Simulation summary

Calculations on Ti₆Pt₇Ga₁₆ [Fm-3m, no. 225] with r2SCAN yield a R(450 nm) of 50 %, a R(550 nm) of 55 %, a R(633 nm) of 58 % and a R(650 nm) of 58 %.
Calculations on WMoNiP₃ [C2/m, no. 12] with r2SCAN yield a R(450 nm) of 48 %, a R(550 nm) of 52 %, a R(633 nm) of 52 % and a R(650 nm) of 52 %.
Calculations on Hf₂Nb₂Zn [I4/mmm, no. 139] with r2SCAN yield a R(450 nm) of 57 %, a R(550 nm) of 52 %, a R(633 nm) of 57 % and a R(650 nm) of 57 %.
With r2SCAN, we obtain for Ag₅Au₆ [C2/m, no. 12] a R(450 nm) of 48 %, a R(550 nm) of 72 %, a R(633 nm) of 85 % and a R(650 nm) of 86 %.